Relaxed structures from a DFT study of Au on Ga's site at the Ga core of the perfect 60° dislocation in GaAs (F-43m)

They can include metastable forms and reference structures, such as a clean host or a free molecule. Learned potentials proposed many of the starting structures, and made any amorphous part.

The defect in the dipole's cell (As288AuGa287), relaxed in r2SCAN:
576
Lattice="18.9511 -19.7375 -0.8986 22.6495 19.7375 0.508 0 0 16.0337" pbc="T T T"
As 24.816 -0.418 -0.224
As 23.016 -3.699 0.009
Ga 18.332 -2.879 -0.008
Ga 25.328 -2.854 0.02
Ga 23.183 -6.165 0.139
As 16.092 -3.755 0.082
As 20.648 -16.859 0.207
Ga 23.026 -16.023 0.204
As 23.191 -13.555 0.235
As 25.608 -10.268 0.23
Ga 20.928 -9.451 0.221
As 20.874 -6.987 0.16
As 27.958 -6.911 0.209
Ga 16.262 -6.198 0.22
As 30.338 -3.423 0.191
Ga 16.111 -16.044 0.269
As 16.273 -13.586 0.329
Ga 25.555 -12.759 0.251
Ga 18.576 -12.744 0.265
As 18.623 -10.285 0.266
Ga 27.955 -9.427 0.271
Ga 30.301 -5.972 0.274
Ga 14.057 -9.495 0.385
As 14.005 -7.069 0.387
Ga 11.644 -3.018 0.411
As 11.138 -0.644 0.384
As 11.772 -10.316 0.513
Ga 32.874 -2.71 0.503
Ga 9.474 -6.372 0.62
As 40.456 -0.441 0.646
As 7.161 -7.054 0.725
As 9.47 -3.989 0.745
Ga 35.873 0.437 0.71
As 33.448 -0.288 0.791
As 36.45 2.863 0.847
Ga 5.172 -2.857 0.875
Ga 1.214 0.44 1.037
Ga 32.073 3.879 0.998
Ga 34.419 7.008 0.963
As 5.711 -0.439 1.071
Ga 8.134 0.334 1.066
As 8.821 2.747 1.138
As 29.935 2.796 1.141
As 32.108 6.287 1.069
Ga 27.566 7.076 1.248
Ga 29.814 10.274 1.165
Ga 11.356 3.458 1.267
As 11.315 6.008 1.251
Ga 13.651 6.931 1.329
As 13.657 9.451 1.277
As 27.518 9.497 1.261
Ga 16.003 10.272 1.348
Ga 25.332 13.586 1.34
Ga 25.473 3.721 1.441
As 18.405 6.152 1.412
As 25.315 6.176 1.361
Ga 20.714 6.978 1.409
As 20.669 9.442 1.378
Ga 22.975 10.278 1.353
As 23.028 12.737 1.38
As 16.068 12.757 1.351
Ga 18.427 13.555 1.393
As 18.633 16.018 1.449
As 25.506 16.04 1.419
As 14.443 -0.54 1.547
As 16.252 2.837 1.466
As 23.217 2.86 1.518
Ga 18.558 3.686 1.499
Ga 21.004 16.86 1.46
As 21.348 -0.437 1.75
Ga 16.674 0.389 1.67
Ga 23.611 0.416 1.739
As 28.189 -0.365 1.78
As 19.513 -3.712 2.019
Ga 21.794 -2.878 1.982
As 26.599 -3.654 2.064
Ga 14.928 -2.926 2.068
Ga 28.945 -2.714 2.107
Ga 19.537 -16.023 2.218
Ga 22.039 -12.733 2.24
As 22.092 -10.267 2.228
Ga 24.423 -9.451 2.224
As 17.418 -7.011 2.225
As 24.384 -6.976 2.16
Ga 19.698 -6.168 2.155
Ga 26.711 -6.13 2.19
As 17.207 -16.883 2.257
As 19.711 -13.564 2.262
Ga 15.179 -12.727 2.345
As 29.119 -10.31 2.294
Ga 17.482 -9.458 2.274
As 31.476 -6.875 2.31
As 15.199 -10.293 2.375
Ga 12.866 -6.271 2.408
Ga 33.859 -6.122 2.448
As 12.745 -3.857 2.394
Ga 10.63 -9.535 2.537
As 34.037 -3.644 2.488
As 10.61 -7.134 2.596
Ga 36.469 -2.864 2.561
As 37.036 -0.44 2.652
Ga 39.39 0.416 2.654
Ga 6.074 -6.211 2.753
Ga 8.46 -3.094 2.791
Au 30.282 0.571 2.777
As 6.16 -3.778 2.855
Ga 35.453 3.796 2.87
As 2.278 -0.413 3.044
Ga 32.689 0.736 2.953
As 33.169 3.118 2.999
As 35.541 6.217 2.95
As 9.047 -0.726 3.093
Ga 4.653 0.438 3.074
As 5.206 2.867 3.106
Ga 7.653 3.626 3.136
Ga 28.844 3.808 3.093
Ga 30.976 7.086 3.082
As 30.958 9.494 3.143
As 7.761 6.118 3.161
As 28.71 6.241 3.201
Ga 10.14 6.9 3.234
As 12.667 2.709 3.311
As 24.112 9.452 3.35
Ga 12.488 10.334 3.259
Ga 26.395 10.301 3.282
As 26.425 12.739 3.329
Ga 13.145 0.24 3.43
As 26.627 2.882 3.436
Ga 14.988 3.64 3.427
As 14.878 6.126 3.357
As 21.883 6.156 3.419
Ga 17.207 6.967 3.402
Ga 24.167 6.998 3.365
As 17.18 9.444 3.363
Ga 19.509 10.263 3.382
As 19.573 12.729 3.398
Ga 21.901 13.563 3.394
Ga 24.435 16.89 3.438
As 19.767 2.858 3.53
Ga 22.049 3.697 3.507
As 22.102 16.024 3.459
As 17.893 -0.442 3.723
Ga 20.158 0.411 3.72
Ga 27.01 0.43 3.731
As 24.764 -0.437 3.794
As 23.006 -3.708 4.018
Ga 18.334 -2.876 4.003
Ga 25.317 -2.865 4.021
Ga 23.179 -6.171 4.148
As 16.095 -3.751 4.091
As 20.647 -16.858 4.218
Ga 23.025 -16.023 4.214
As 23.191 -13.555 4.244
As 25.609 -10.267 4.239
Ga 20.927 -9.452 4.23
As 20.869 -6.99 4.169
As 27.964 -6.908 4.214
Ga 16.266 -6.193 4.229
As 30.354 -3.401 4.183
Ga 16.125 -16.035 4.274
As 16.279 -13.581 4.335
Ga 25.555 -12.758 4.259
Ga 18.58 -12.741 4.273
As 18.622 -10.284 4.274
Ga 27.957 -9.424 4.279
Ga 30.306 -5.95 4.279
Ga 14.065 -9.482 4.394
As 14.009 -7.059 4.396
Ga 11.643 -3.019 4.418
As 11.137 -0.645 4.391
As 11.782 -10.29 4.522
Ga 32.934 -2.729 4.488
Ga 9.472 -6.375 4.627
As 7.16 -7.06 4.731
As 40.439 -0.433 4.672
Ga 36.072 0.421 4.702
As 9.47 -3.991 4.752
As 33.76 -0.376 4.778
As 36.477 2.867 4.846
Ga 5.172 -2.856 4.884
Ga 32.102 3.978 5.027
Ga 34.434 7.041 4.972
As 5.712 -0.439 5.081
Ga 8.135 0.335 5.075
Ga 1.204 0.441 5.055
As 8.822 2.748 5.146
As 32.12 6.365 5.076
As 29.867 3.127 5.173
Ga 27.579 7.034 5.229
Ga 29.812 10.266 5.169
Ga 30.432 0.749 5.317
Ga 11.357 3.458 5.275
As 11.315 6.009 5.26
Ga 13.651 6.931 5.337
As 13.657 9.451 5.284
As 27.525 9.467 5.259
Ga 25.332 13.588 5.348
Ga 25.472 3.725 5.414
As 18.405 6.152 5.421
As 25.316 6.175 5.363
Ga 20.714 6.979 5.417
As 20.67 9.442 5.387
Ga 16.003 10.275 5.358
Ga 22.975 10.277 5.361
As 23.029 12.736 5.389
As 16.064 12.761 5.363
Ga 18.424 13.558 5.405
As 25.506 16.041 5.428
As 16.252 2.838 5.476
As 23.22 2.859 5.527
Ga 18.558 3.687 5.508
As 18.629 16.022 5.467
Ga 21 16.866 5.473
As 14.443 -0.539 5.555
Ga 16.674 0.39 5.681
As 21.348 -0.439 5.771
As 28.297 -0.323 5.77
Ga 23.61 0.416 5.763
As 19.513 -3.714 6.03
Ga 21.794 -2.879 5.994
As 26.604 -3.65 6.066
Ga 14.929 -2.924 6.077
Ga 28.939 -2.715 6.096
Ga 19.538 -16.022 6.231
Ga 22.04 -12.731 6.249
As 22.093 -10.265 6.237
Ga 24.424 -9.447 6.232
As 17.417 -7.014 6.234
As 24.389 -6.973 6.167
Ga 19.697 -6.17 6.166
Ga 26.717 -6.124 6.191
As 17.207 -16.881 6.269
As 19.711 -13.563 6.272
As 29.119 -10.31 6.302
Ga 17.479 -9.462 6.283
As 31.476 -6.876 6.312
Ga 15.17 -12.739 6.35
As 15.195 -10.301 6.382
Ga 12.869 -6.266 6.418
As 12.746 -3.852 6.403
Ga 10.635 -9.525 6.549
Ga 33.856 -6.12 6.466
As 34.024 -3.643 6.52
As 10.612 -7.125 6.606
Ga 36.459 -2.864 6.58
Ga 32.498 0.658 6.63
As 37.041 -0.442 6.729
Ga 39.393 0.416 6.707
Ga 6.075 -6.213 6.759
Ga 8.461 -3.094 6.798
As 6.161 -3.78 6.863
Ga 35.425 3.766 6.858
As 35.531 6.194 6.949
As 33.145 3.027 6.969
As 9.047 -0.726 7.101
As 2.278 -0.414 7.055
Ga 4.653 0.438 7.083
As 5.206 2.867 7.115
Ga 7.653 3.626 7.145
Ga 30.987 7.112 7.104
Ga 28.772 3.889 7.187
As 7.76 6.118 7.17
As 28.71 6.301 7.244
Ga 10.139 6.9 7.243
As 30.961 9.514 7.158
As 12.667 2.711 7.319
Ga 12.488 10.333 7.266
Ga 26.4 10.291 7.279
As 26.428 12.732 7.332
Ga 13.146 0.242 7.438
As 26.599 2.915 7.446
Ga 14.988 3.642 7.436
As 14.878 6.127 7.366
As 21.884 6.158 7.427
Ga 17.207 6.968 7.41
Ga 24.169 6.997 7.371
As 17.18 9.445 7.372
As 24.115 9.45 7.356
Ga 19.51 10.263 7.39
As 19.573 12.729 7.407
Ga 21.901 13.563 7.401
Ga 24.436 16.89 7.447
As 19.769 2.859 7.539
Ga 22.05 3.702 7.512
As 22.103 16.023 7.468
As 17.892 -0.442 7.733
Ga 20.155 0.412 7.733
Ga 27.09 0.502 7.712
As 24.848 -0.418 7.793
As 23.018 -3.7 8.027
Ga 18.334 -2.877 8.012
Ga 25.328 -2.857 8.025
As 16.095 -3.752 8.1
As 20.649 -16.858 8.228
Ga 23.026 -16.022 8.224
As 25.608 -10.268 8.247
Ga 20.927 -9.45 8.238
As 20.874 -6.988 8.178
As 27.959 -6.911 8.22
Ga 16.265 -6.194 8.238
Ga 23.183 -6.165 8.155
As 30.332 -3.422 8.185
Ga 16.108 -16.042 8.277
As 16.271 -13.585 8.343
As 23.191 -13.555 8.253
Ga 25.555 -12.758 8.268
Ga 18.574 -12.743 8.281
As 18.622 -10.285 8.283
Ga 27.955 -9.427 8.286
Ga 30.302 -5.97 8.283
Ga 14.065 -9.486 8.401
As 14.01 -7.062 8.404
Ga 11.644 -3.016 8.427
As 11.137 -0.642 8.399
As 11.782 -10.298 8.528
Ga 32.869 -2.719 8.502
Ga 9.474 -6.37 8.637
As 7.162 -7.051 8.743
As 40.459 -0.443 8.697
As 33.441 -0.288 8.687
Ga 35.871 0.437 8.686
As 9.471 -3.987 8.762
As 36.446 2.861 8.845
Ga 5.173 -2.857 8.892
Ga 32.142 3.942 9.003
Ga 34.438 7.031 8.973
As 5.711 -0.44 9.09
Ga 8.134 0.334 9.084
Ga 1.216 0.441 9.072
As 32.128 6.337 9.077
As 8.821 2.747 9.155
As 29.897 3.118 9.187
Ga 29.813 10.278 9.184
Ga 11.356 3.458 9.284
As 11.314 6.008 9.268
Ga 13.651 6.931 9.345
Ga 27.565 7.075 9.259
As 13.656 9.451 9.292
As 27.52 9.496 9.278
Ga 25.458 3.735 9.443
As 18.406 6.154 9.429
As 25.315 6.184 9.377
Ga 20.714 6.981 9.425
As 20.671 9.443 9.395
Ga 16.003 10.273 9.368
Ga 22.977 10.277 9.367
As 23.03 12.736 9.396
As 16.067 12.758 9.373
Ga 18.426 13.555 9.415
Ga 25.335 13.583 9.353
As 25.508 16.038 9.436
As 16.253 2.839 9.484
As 23.216 2.859 9.535
Ga 18.559 3.689 9.516
As 18.629 16.017 9.479
Ga 21.002 16.86 9.484
As 14.442 -0.538 9.564
Ga 16.672 0.391 9.689
As 21.37 -0.435 9.771
As 28.273 -0.355 9.797
Ga 23.637 0.418 9.752
As 19.518 -3.712 10.038
Ga 21.799 -2.877 10
As 26.608 -3.648 10.077
Ga 14.93 -2.924 10.085
Ga 28.96 -2.76 10.129
Ga 30.264 0.909 10.09
Ga 19.529 -16.024 10.235
As 22.093 -10.265 10.245
Ga 24.424 -9.446 10.24
As 17.42 -7.012 10.242
As 24.39 -6.971 10.176
Ga 19.699 -6.168 10.173
Ga 26.72 -6.126 10.2
As 17.193 -16.886 10.27
As 19.707 -13.564 10.279
Ga 22.037 -12.731 10.256
As 29.119 -10.31 10.31
Ga 17.481 -9.461 10.292
As 31.475 -6.877 10.321
Ga 15.175 -12.735 10.361
As 15.198 -10.298 10.391
Ga 12.87 -6.267 10.425
As 12.747 -3.853 10.411
Ga 33.854 -6.113 10.467
As 34.014 -3.63 10.512
Ga 10.638 -9.528 10.555
As 10.613 -7.127 10.614
Ga 36.447 -2.86 10.581
As 36.952 -0.426 10.686
Ga 39.338 0.416 10.685
Ga 6.075 -6.21 10.771
Ga 8.462 -3.093 10.808
Ga 32.566 0.715 10.79
As 6.162 -3.778 10.873
Ga 35.454 3.779 10.873
As 33.167 3.074 10.993
As 35.535 6.204 10.96
As 9.049 -0.726 11.11
As 2.283 -0.417 11.07
Ga 4.656 0.438 11.095
As 5.206 2.866 11.125
Ga 30.999 7.1 11.108
Ga 7.653 3.626 11.154
Ga 28.776 3.905 11.212
As 7.76 6.118 11.179
As 30.965 9.506 11.163
As 12.667 2.71 11.327
As 28.713 6.313 11.251
Ga 10.14 6.9 11.251
Ga 12.488 10.332 11.275
Ga 26.395 10.303 11.299
As 26.427 12.741 11.345
Ga 13.145 0.241 11.446
Ga 14.988 3.642 11.443
As 14.878 6.127 11.374
As 21.883 6.157 11.435
Ga 17.207 6.968 11.419
Ga 24.165 7.003 11.383
As 17.18 9.445 11.382
As 24.113 9.454 11.366
Ga 19.51 10.262 11.4
As 19.574 12.728 11.417
Ga 21.903 13.561 11.411
As 19.77 2.859 11.546
As 26.605 2.916 11.46
Ga 22.051 3.7 11.524
As 22.103 16.02 11.48
Ga 24.436 16.887 11.455
As 17.897 -0.441 11.737
Ga 20.163 0.411 11.732
As 24.83 -0.425 11.807
Ga 27.061 0.498 11.761
As 23.018 -3.701 12.035
Ga 18.335 -2.876 12.018
Ga 25.331 -2.861 12.04
As 16.096 -3.751 12.107
As 20.64 -16.86 12.233
Ga 23.021 -16.023 12.23
Ga 20.927 -9.45 12.246
As 20.875 -6.988 12.186
As 27.96 -6.911 12.231
Ga 16.267 -6.193 12.245
Ga 23.184 -6.165 12.164
As 30.34 -3.426 12.213
Ga 16.115 -16.042 12.288
As 23.188 -13.556 12.26
Ga 25.554 -12.759 12.276
Ga 18.575 -12.743 12.29
As 18.622 -10.285 12.292
As 25.608 -10.268 12.255
Ga 27.955 -9.428 12.296
Ga 30.304 -5.978 12.297
As 16.272 -13.586 12.353
Ga 14.066 -9.485 12.41
As 14.01 -7.061 12.413
Ga 11.644 -3.018 12.435
As 11.138 -0.644 12.408
As 11.783 -10.296 12.538
Ga 32.885 -2.736 12.515
Ga 9.475 -6.373 12.645
As 40.415 -0.433 12.687
Ga 35.905 0.431 12.715
As 7.163 -7.057 12.75
As 9.471 -3.989 12.77
As 33.503 -0.32 12.762
Ga 5.175 -2.857 12.901
As 36.457 2.859 12.86
Ga 32.135 3.949 13.033
Ga 34.438 7.033 12.986
As 5.72 -0.44 13.098
Ga 8.14 0.335 13.093
Ga 1.19 0.44 13.07
As 32.128 6.344 13.094
As 8.824 2.748 13.164
As 29.89 3.133 13.216
Ga 29.817 10.269 13.191
Ga 11.357 3.458 13.292
As 11.315 6.009 13.277
Ga 27.567 7.067 13.277
As 13.657 9.452 13.301
As 27.522 9.491 13.287
As 18.405 6.151 13.437
As 25.313 6.186 13.384
Ga 13.652 6.931 13.354
Ga 20.714 6.978 13.434
As 20.67 9.44 13.403
Ga 16.002 10.278 13.375
Ga 22.975 10.275 13.378
As 23.031 12.734 13.406
As 16.062 12.767 13.38
Ga 18.423 13.561 13.421
Ga 25.333 13.587 13.365
As 25.509 16.04 13.445
As 16.252 2.837 13.491
As 23.222 2.861 13.544
Ga 18.558 3.686 13.523
Ga 25.47 3.74 13.469
As 18.62 16.027 13.482
Ga 20.992 16.864 13.489
As 14.443 -0.539 13.571
Ga 16.674 0.389 13.693
As 21.359 -0.436 13.776
As 28.275 -0.339 13.828
Ga 23.623 0.42 13.769
As 19.517 -3.712 14.045
Ga 21.798 -2.877 14.009
As 26.61 -3.643 14.091
Ga 14.929 -2.925 14.092
Ga 28.96 -2.747 14.15
Ga 19.529 -16.025 14.245
Ga 24.425 -9.445 14.249
As 24.392 -6.969 14.185
Ga 19.699 -6.168 14.181
Ga 26.721 -6.123 14.213
Ga 30.259 0.936 14.164
As 17.193 -16.885 14.285
As 19.708 -13.565 14.288
Ga 22.038 -12.731 14.265
As 22.094 -10.265 14.253
As 29.119 -10.31 14.319
Ga 17.482 -9.46 14.301
As 17.419 -7.012 14.251
As 31.475 -6.878 14.335
Ga 15.176 -12.734 14.371
As 15.197 -10.298 14.4
Ga 12.87 -6.267 14.434
As 12.746 -3.854 14.42
Ga 33.854 -6.112 14.482
As 34.012 -3.627 14.537
Ga 10.638 -9.528 14.565
As 10.613 -7.128 14.623
Ga 36.446 -2.859 14.594
As 36.955 -0.426 14.724
Ga 39.34 0.416 14.705
Ga 6.075 -6.212 14.777
Ga 8.462 -3.094 14.816
Ga 32.565 0.72 14.82
As 6.161 -3.779 14.881
Ga 35.464 3.782 14.886
As 33.181 3.072 15.004
As 35.536 6.205 14.971
As 9.049 -0.727 15.12
As 2.281 -0.415 15.062
Ga 4.655 0.438 15.095
As 5.205 2.866 15.13
Ga 30.996 7.1 15.128
Ga 7.653 3.626 15.161
As 7.76 6.118 15.186
As 30.966 9.505 15.175
As 12.667 2.709 15.336
Ga 28.851 3.897 15.322
As 28.712 6.311 15.267
Ga 10.14 6.899 15.259
Ga 12.489 10.33 15.284
Ga 26.394 10.303 15.305
As 14.877 6.126 15.382
As 21.883 6.156 15.444
Ga 17.207 6.967 15.426
Ga 24.167 6.998 15.396
As 17.18 9.444 15.387
As 24.113 9.451 15.376
Ga 19.51 10.261 15.406
As 19.574 12.728 15.42
As 26.426 12.74 15.353
Ga 21.902 13.562 15.416
Ga 13.146 0.24 15.454
As 26.633 2.934 15.471
Ga 14.988 3.641 15.452
Ga 22.049 3.698 15.531
As 22.104 16.021 15.479
Ga 24.436 16.888 15.461
As 19.767 2.858 15.553
As 17.891 -0.444 15.745
Ga 20.155 0.41 15.739
Ga 27.052 0.509 15.787
